DFT results

trigonal InAuCuBi (11-20) (P3m1), 4.3 Å thin film by PET-MAD-S 1.6 (machine-learned potential) -> surface energy 0.65 J/m²
tetragonal Nb4O5 (001) (P42/nmc), 7.2 Å thin film by DFT (PBEsol) -> surface energy 2.14 J/m²